DFT results

With r2SCAN+D3(BJ)-ATM, we obtain for the (11-20) surface of delafossite ScCuO2 (R-3m) (9.6 Å film) an electron affinity of 1.68 eV.
With hybrid DFT (HSE06), we obtain for W substituting for Ta in TaRuPt2 (P4/mmm) (1 in 8) a substitution energy of 2.24 eV.